Simulation summary

Formula & Functional & Remark & Result \\
\hline
MgGeP2 (001) (I-42d) covered by Nb3Au (100) (Pm-3n) & r²SCAN+rVV10 & this method failed a lab check: work of separation & work of interfacial separation 3.18 J/m² \\
InN (10-10) (P63mc) covered by SiO2 (110) (I-42d) & r²SCAN+rVV10 & - & work of interfacial separation 1.54 J/m²; d_min (film–substrate) 1.72 Å; interface dipole potential 0.346 eV \\
YF3 (111) (Pnma) covered by Ta (110) (Im-3m) & r²SCAN+rVV10 & this method failed a lab check: work of separation & work of interfacial separation 1.02 J/m² \\
NbC on Cd2SeTe(001) & r²SCAN with HSE06 band edges & this method failed a lab check: a barrier's change between two contacts on one III–V crystal; this method failed a lab check: a barrier's change between two nitrides or other such compounds on Si or Ge & Schottky barrier to the conduction band -0.426 eV; Schottky barrier to the valence band 1.52 eV \\
P63/mcm Zr5Al3C(0001) on F-43m GaAs(111)B, fit 2 & r²SCAN+rVV10 & this method failed a lab check: work of separation & work of interfacial separation 2.90 J/m² \\
CaWO4 (112) (I41/a) covered by SrCN2 (11-20) (R-3m) & r²SCAN+rVV10 & - & work of interfacial separation 0.975 J/m²; d_min (film–substrate) 2.34 Å; interface dipole potential -1.17 eV \\
ZnGa2O4 (100) (Fd-3m) covered by Ge (100) (Fd-3m) & r²SCAN+rVV10 & - & work of interfacial separation 1.45 J/m²; d_min (film–substrate) 1.83 Å; interface dipole potential -0.691 eV \\
ZnSe (111)B (F-43m) covered by KHoS2 (0001) (R-3m), lattice match 3 & r²SCAN+rVV10 & - & work of interfacial separation 1.01 J/m²; d_min (film–substrate) 2.15 Å; interface dipole potential -4.40 eV \\
PtS2/WSe2 heterobilayer & r²SCAN+rVV10 with HSE06 band edges & - & conduction band offset (PtS2 relative to WSe2) -0.723 eV \\
Pm-3m Cu3Au(100) on Pnma Co2Si(001) & r²SCAN+rVV10 & - & work of interfacial separation 3.33 J/m²; d_min (film–substrate) 2.24 Å; contact potential difference V_CPD -0.137 eV \\
Fm-3m NaBr(100) on Fd-3m Ge(110), fit 2 & r²SCAN+rVV10 & - & work of interfacial separation 0.186 J/m²; d_min (film–substrate) 3.09 Å; interface dipole potential -0.605 eV \\
MoS2 (0001) (R3m)/BaO2 (001) (I4/mmm) interface & r²SCAN+rVV10 with HSE06 band edges & - & valence band offset (MoS2 relative to BaO2) 0.145 eV; conduction band offset (MoS2 relative to BaO2) -2.30 eV \\